Simulation summary

1. amorphous Al2SiO5, one N2 molecule, at one cell's lowest site, centred 2.49 Å from the nearest atom of the undisturbed glass, closest contact N to O 2.60 Å: rev-vdW-DF2 on r2SCAN+rVV10 geometries (remark: not checked against measurements; a learned potential made the glass; bonds of the glass change; counted from a lower form of the glass) solution energy (from the free gas, negative if bound) 0.59 eV